DFT results

compound  space group  case  functional  largest single-atom E$_{kin}$ excluding the struck atom, following a recoil of 11.9 eV [eV]  largest single-atom E$_{kin}$ excluding the struck atom, following a recoil of 14.3 eV [eV]  largest single-atom E$_{kin}$ excluding the struck atom, following a recoil of 17.2 eV [eV]  largest single-atom E$_{kin}$ excluding the struck atom, following a recoil of 20.6 eV [eV]  largest single-atom E$_{kin}$ excluding the struck atom, following a recoil of 24.8 eV [eV]  largest single-atom E$_{kin}$ excluding the struck atom, following a recoil of 27.1 eV [eV]
cubic carborundum  F$\bar{4}$3m, cubic  PKA on the C sublattice, PKA bonded to 4 Si, 184-atom supercell, 0 K, recoil along [-0.08 -1 -0.75], 33° from the direction to a bonded neighbor, impact parameter 0.5 Å relative to the C atom 3.0 Å ahead  r²SCAN molecular dynamics  2.3  2.7  3.2  3.7  4.2  4.5